Simulation summary

InKSe₂ (211) (I4̄2d, tetragonal) by r²SCAN → surface energy 0.4 J/m²
Hf₃N₂ (P6₃mc, hexagonal) by r²SCAN → formation energy -1.6 eV per atom
Ti₃AlRbO₈ (201̄) (Cm, monoclinic) by r²SCAN → surface energy 0.6 J/m²
Sr2Al6O11 (Pnnm), interstitial Cl by the study of a defect (r2SCAN, against HSE06's band edges, with one trapped carrier's self-interaction removed) → defect's formation energy in mid-gap, under the growth that favours it 1.97 eV, interstitial's formation energy in mid-gap, from its element 0.49 eV
AlIn₃Sr₂ (P3m1, trigonal) by r²SCAN → shear modulus 33 GPa, Young's modulus 79 GPa
AgAs₂ (P2₁/c, monoclinic) by derived from HSE06, and from the study of doping limits (r2SCAN, against HSE06's band edges) → span between the two doping limits 1.20 eV
CdSbO₃ (R3, rhombohedral) by r2SCAN+rVV10 → computed band gap 1.6 eV
CaNb2O6 (C2/m) by r²SCAN → bulk modulus 103 GPa